## Ti$_{8}$N in P4$_{2}$/mnm, #136
PBEsol results
lowest optical phonon frequency at Γ (imaginary shown as negative): -49.96 cm⁻¹

## Pt8Cd in I4/mmm
GFN1-xTB (tight binding) results
lowest optical phonon frequency at Γ (imaginary shown as negative): 42.26 cm⁻¹

## Ir$_{5}$Pt in P4/mmm, #123
MACE-MPA-0 (machine-learned potential) results
lowest optical phonon frequency at Γ (imaginary shown as negative): 71.67 cm⁻¹

## Mn$_{2}$Fe$_{3}$Al$_{4}$ in P-3m1, #164
PBEsol results
lowest optical phonon frequency at Γ (imaginary shown as negative): 137.6 cm⁻¹